HSE06 predicts that Rb2Hg7 (space group P-3m1) (r2SCAN structure) has an average carrier speed at the Fermi level of 8.15 ×10⁵ m/s.